Simulation summary

Formula	Space group	Method	Electron effective mass [m_e]
Li4Pm3TmTe8	R-3m, #166	r2SCAN+rVV10	0.46
vacancy-ordered double perovskite cesium tin(IV) chloride	-	r2SCAN+rVV10	0.57
BaZr4(AsO4)6	R-3, #148	r2SCAN	3.20
Cs2Rb2CdP2	R-3m	r2SCAN+rVV10	0.31
SrZr(PO4)2	C2/m, #12	r2SCAN	2.40
SrAg2ZrCl8	P-1, #2	r2SCAN+rVV10	2.70
C24H14	P21/c, #14	r2SCAN+rVV10	3.00
NiGaBO4	Cmcm, #63	r2SCAN+U	0.41
NaAlP2O7 (sodium aluminium diphosphate)	P21/c, #14	r2SCAN	0.51
Sr2CuTaO6	C2/m, #12	r2SCAN	0.69
Ca2PoF2	I4/mmm, #139	r2SCAN	1.10
PbS2 (lead(IV) sulfide)	Pa-3, #205	r2SCAN+rVV10	0.98